Calculated properties

Zn(Ga) (site 2 of 2) in ordered In0.375Ga0.25Al0.375N in No. 35 (on 1 of 4 sublattice sites) was studied in r²SCAN (remark: doubtful), where its net spin moment of the cell equals 0.332 μB and its largest spin moment on one atom equals 0.105 μB.

Within HSE, a neutral Be-on-Al antisite in Be4CoAl in F-43m (48-atom cell) is found to have a calculated widest gap near the Fermi level of 0.544 eV and a calculated gap between filled and empty levels of 0.000 eV.